Computed values

orthorhombic antipolar ZrO2 (space group No. 61, Pbca) containing antimony on 18.8% of its cation sites and charge-balancing oxygen vacancies on 4.69% of its O sites, fully relaxed, single Zr26Sb6O61 SQS | GGA-PBEsol (remark: not checked against measurements; a more distorted form of the stress-free antipolar phase is lower) | energy relative to the polar orthorhombic Pca2_1 phase 18.8 meV per formula unit
a 2-atom Ag cluster on Ir(111), lowest flat-lying form | r²SCAN+rVV10 | d_min(Ag-Ag) in the cluster 2.82 Å | d_min(Ir_surf) 2.73 Å | net atomic charge summed over the cluster, Bader method 0.37 e | net Hirshfeld spin moment of the cluster 0.0 μB | adhesion energy from a single-point free-cluster reference at the supported geometry (positive if bound) 4.45 eV
clean (111) facet of Cu, HfI4 adsorbed on a full inhibitor layer of 3-hexyne (bound by hexyne → C6H9* + ½ H2; 2.7 per nm²), less one molecule per cell,, 1.48 nm² periodic slab model | transition-state theory on optB88-vdW//r²SCAN+rVV10 (remark: not checked against measurements; the inhibitors move aside, over an unknown barrier; with estimated vibrations) | Arrhenius Ea for molecular desorption at 250 °C 2.15 eV | log10 of the first-order rate constant for molecular desorption in s⁻¹ at 150 °C -7.4 | log10 of the first-order rate constant for molecular desorption in s⁻¹ at 250 °C -2.5 | log10 of the first-order rate constant for molecular desorption in s⁻¹ at 350 °C 0.8
cubic scandium oxide in #206, Si_i defect | G0W0 from r²SCAN + r²SCAN relaxation energies (remark: a lower state may be missing; the host's gap may be too narrow; not converged with the cell's size; not checked against measurements) | (0/2+) CTL above the VBM 4.88 eV
monoclinic hafnium oxide in #14, Os_Hf defect, N↑ − N↓ equivalent to 1 μB at q = +3 and 2 μB at q = +2 | HISS (remark: the host itself traps this carrier about as well; this method missed its lab check) | (2+/3+) CTL above the VBM 0.59 eV | (2+/3+) CTL below the CBM 5.98 eV
α-cristobalite SiO2(101) with 4.9 single silanols per nm², C atom (in C16H41HfN4; bonded to 2 H, N and C; one of 8 alike) of reacted Hf(NEt2)4 (turned into C16H41HfN4 (with H from the slab, on O)), coverage 0.61 per nm² | PBEsol ΔSCF on r²SCAN+rVV10 geometries (remark: not checked against measurements; other products may be lower) | core-level C 1s binding-energy shift (relative to C bonded to 2 H, N and C in gaseous Hf(NEt2)4) -0.21 eV
gas-phase dissociative electron attachment e⁻ + Et2S → CH3CH2S⁻ + C2H5, parent molecule: diethyl sulfide | B2GP-PLYP-D3(BJ)//ωB97X-D3(BJ) (remark: not checked against measurements) | minimum energy thermochemically required for the reaction at 0 K 1.13 eV
hydrolytic cleavage of the germanium–silicon bond of the SiGe model compound GeH2(OH)-SiH3 by H2O in an aqueous medium, microsolvated by 3 additional waters, in pure water, direct adduct-free channel | r²SCAN-D4/SMD//B3LYP-D4 (remark: this method missed its lab check) | free energy of the pre-reaction complex with respect to the isolated reactants at 25 °C 8.7 kJ/mol | ΔG‡(TS1) from separated reactants for Ge–O formation, Ge–Si cleavage and H transfer at 25 °C 160.2 kJ/mol | Gibbs free energy of the intermediate (bond cleaved, new group on the central atom) relative to the separated reactants at 25 °C 138.6 kJ/mol | Gibbs free energy of the product complex relative to the separated reactants at 25 °C -5.9 kJ/mol
amorphous phase of Zn2SiO4, reaction Si-O + HF → Si-F + H-O of one molecule with one Si-O bond, for cleavage of one typical Si–O bond of length 1.65 Å, Si center bound to 4 O, departing O bound to 1 Si and 2 Zn, angles at O of 117° and 134° to the bond | r²SCAN+rVV10 (remark: a learned potential made the glass) | calculated supercell bandgap at the Γ point prior to insertion of the molecule 2.75 eV | calculated supercell band gap at Γ with the unreacted molecule nearby 2.77 eV | calculated product-state energy gap of the cell at the Gamma point 2.71 eV
wurtzite-structure AlN, (0001) layer biaxially strained by +3% | G0W0@r²SCAN on r²SCAN+rVV10 geometries (remark: the same calculation in HSE06 missed its lab check) | calculated bandgap energy 5.7 eV
AlHCl2* -> AlHCl* + Cl* on γ-TiAl(110) with Al termination | rev-vdW-DF2 | transition-state Al–Cl bond length for the bond being broken 3.02 Å | ν‡ (magnitude of the imaginary frequency, fixed slab) 79 cm^-1 | net Bader charge of the adsorbate at the transition state -1.50 e | ZPE(TS) − ZPE(reactant state) -0.02 eV
M-phase (P21/c) Hf0.5Zr0.5O2 (100) film with 6 layers of metal ions and vacuum on both sides, alternating Hf and Zr planes, 2 HF adsorbed per 27 Å² cell on each surface | LDA on r²SCAN+rVV10 geometries (remark: not checked against measurements; sensitive to the arrangement of H) | magnitude of the vacuum potential step across the slab 0.00 eV
HfN (hafnium nitride) in #225, migration of the O interstitial, at 1 bar O2, assuming a dilute solution and no compound formation | r²SCAN+rVV10 + harmonic transition-state theory on rescaled r²SCAN geometries and vibrations (remark: not checked against measurements; beyond the dilute limit, so only a formal value) | log₁₀ of the permeability Φ (atoms m⁻¹ s⁻¹) at 100 °C -4.2 | log₁₀ of the permeability Φ (atoms m⁻¹ s⁻¹) at 400 °C 5.7 | log₁₀ of the permeability Φ (atoms m⁻¹ s⁻¹) at 800 °C 10.4
gas-phase dissociation MnMe(CO)3⁺ → Mn(CO)3⁺ + CH3 | ωB97M-V//ωB97X-D3(BJ) (remark: not checked against measurements; far from the other functionals; a ground state's spin is unsure) | ΔE of dissociation at 0 K 2.00 eV
reaction Ru(C6H6)(chd)* → Ru(chd)* + C6H6* on Ru(0001) precovered with 10.1 H per nm², 1.59 nm² cell, chd: 1,3-cyclohexadiene | RPBE//rev-vdW-DF2 (remark: the search may have missed a lower arrangement of the layer; the path may rise further; only an estimate, as no saddle converged; the reactant is unbound in this method, so this means little) | barrier height from the adsorbed reactant to the transition state 1.03 eV
platinum substituted for one ruthenium atom 0.2 Å beneath the CsCl-type RuSi(110) surface terminated by both ruthenium and silicon | r²SCAN+rVV10 on rescaled rev-vdW-DF2 geometries (remark: the same calculation in rev-vdW-DF2 missed its lab check on pure metals) | substitution energy of Pt for Ru relative to bulk Pt and bulk Ru -0.21 eV | impurity segregation energy, E(this site) − E(same site type 4.2 Å deep) -1.12 eV
Hf0.5Zr0.5O2:Ge (polar orthorhombic, Pca2_1) with Ge on 6.25% of cation sites and 3.12% of O sites vacant, the vacancies uncompensated, σ = 0, Hf15Zr15Ge2O62 SQS (one configuration), homogeneous P reversal through Pbcm, O anions traversing the metal planes | DFT-LDA (remark: the same calculation in r2SCAN+rVV10 missed its lab check; real films switch at far lower fields) | theoretical intrinsic coercivity from the steepest slope of the polarization-reversal path, forward 15.9 MV/cm | backward-switching intrinsic Ec, from the steepest gradient of the energy–polarization path 16.1 MV/cm
gas-phase reaction SnCl3(NEt2) → SnCl3(NHEt) + C2H4 | ωB97M-V//PBE0-D3(BJ) (remark: not checked against measurements) | enthalpy change of the reaction at 298 K 79.2 kJ/mol | free energy change ΔG for the reaction at 298 K, 1 bar 29 kJ/mol | free energy change ΔG for the reaction at 500 K, 1 bar -6 kJ/mol | free energy change ΔG for the reaction at 700 K, 1 bar -41 kJ/mol
InAl7N8 in #8, Ta_Al defect, atomically ordered alloy, substitution at the 4b Wyckoff site, 4 neighbouring N atoms, average site–N distance 1.90 Å | r²SCAN | tantalum Bader net charge at a total defect charge of +2 2.55 e | tantalum Bader net charge at a total defect charge of +1 2.18 e | tantalum Bader net charge at a total defect charge of 0 1.79 e
electron-induced heterolytic cleavage HfH3Cl → HfH3⁺ + Cl⁻ in the gas phase | CCSD(T)//ωB97X-D3(BJ) (remark: not checked against measurements) | minimum energy thermochemically required for the reaction at 0 K 9.39 eV
the reaction MoOBr2* → MoBr2* + O* on Mo/N-terminated β-Mo2N(001) | rev-vdW-DF2 (remark: this method puts whole depositions too far uphill) | reaction energy with each species adsorbed separately 0.21 eV
diffusion of the Al self-interstitial along the (211) twin boundary in θ-CuAl2 | GGA-PBEsol (remark: not checked against measurements; the defect's lowest form includes an antisite, and might come apart; may depend on the cell's width) | migration energy along [01-1] 1.14 eV | in-plane diffusion barrier normal to [01-1] 1.14 eV | minimum migration barrier over directions, relative to the bulk value 0.26 eV | migration barrier in the easiest direction minus the bulk's, plus the segregation energy -0.44 eV
MnF4(H2O)2⁻ (aq), high-spin octahedral, S = 2 | ωB97M-V/SMD//B3LYP-D4 with 12 explicit outer waters | total intrinsic atomic orbital (IAO) charge on the outer waters -0.11 e
zinc-blende ZnTe, C_i defect | r²SCAN+rVV10 (remark: the spin is unsure; a lower state may be missing) | no. of unpaired electrons for defect charge +1 1 | no. of unpaired electrons for defect charge -1 1 | no. of unpaired electrons for defect charge -2 0.0 | local magnetic moment on the C atom in charge state +1, within its PAW sphere 0.42 μB | local magnetic moment on the C atom in charge state -1, within its PAW sphere 0.40 μB
interstitial F in a stack of amorphous HfO2 between TiN(001) electrodes with 5.2 more O per nm², 2.5 Å from the electrode's outer plane at interface 1, 8.6×10¹³ per cm² | LAK (remark: one site in one model; includes a wider rearrangement of the stack; only its sign was checked against measurements) | ΔΦB,n (> 0 when the effective work function increases) 0.03 eV
amorphous indium gallium zinc oxide with an atomic ratio of In:Ga:Zn = 3:1:1, O atom (bonded to 1 In, 1 Ga and 1 Zn; 2.85 Å from the defect) at an O vacancy holding two H (charge +2; as one H on metal and a hydroxyl; the missing O was bonded to 1 In and 3 Zn; nearest metals In at 2.0 Å, Zn at 2.1 Å, Zn at 2.3 Å, Zn at 2.8 Å and Zn at 3.1 Å) | LAK on r²SCAN geometries (remark: such values missed their lab check; a learned potential made the glass) | C_Q(¹⁷O) 3.92 MHz
gaseous InH3(OH2)⁺, doublet, in loosely held pieces, cation of: aquatrihydridoindium | ωB97X-D3(BJ) | zero-point energy 1.062 eV | lowest harmonic frequency 121 cm^-1 | ω_max (harmonic) 3880 cm^-1
hafnon (hafnium silicate), V_O–V_O center, charge -1, spin 1/2, about C1 symmetry, nucleus: Hf with 6 O at 2.13 to 2.58 Å, with the most spin | DD-PBE0 on HSE06 geometries (remark: hardly checked against measurements for such a metal; this charge is never the stable one; the orbital term is left out, and may be large; the isotropic part lacks core polarization) | ¹⁷⁷Hf isotropic hyperfine parameter a_iso -33.0 MHz | b(¹⁷⁷Hf) in A∥ = a + 2b -7.71 MHz
scandium-doped wurtzite GaN (41.7% of cation sites) with dopants filling consecutive basal planes in turn, Ga28Sc20N48 cell at its equilibrium lattice parameters | HSE06 on r²SCAN+rVV10 geometries (remark: this method missed its lab check) | calculated bandgap energy (counting any defect levels) 3.6 eV
gaseous BMe2I⁺, doublet, cation of: iododimethylborane | ωB97X-D3(BJ) | distance from the boron centre to a ligand carbon atom 1.537 Å | B–I distance 2.256 Å | C–B–C angle 135 ° | bond angle ∠(C–B–I) 113 °
the aqueous cleavage of the Si-O bond of Si(OSiH3)2F-OSiH3 (a cluster model of SiO2) by water (helped by NH3), 3 further explicit waters, etchant at 1 mol/L, associative path | r²SCAN-D4/SMD//B3LYP-D4 (remark: this method missed its lab check; the change with temperature is unreliable) | log10(k_Eyring/s⁻¹) per bond at 80 °C with 1 mol/L etchant 3.0
clean Si(111)-2×2 with adatoms, band of the rock of SiH3 bonded to Si (2 modes per cell) at the reacting site after the step SiH4(g) → SiH3* + H* (at an adatom and the nearest rest atom (bare Si and bare Si)), slab model with a cell area of 1.5 nm² | GGA-PBEsol (remark: not checked against measurements; the product may have lower forms; rough, from few k-points) | in-plane IR intensity per cell (x + y) 0.3 km/mol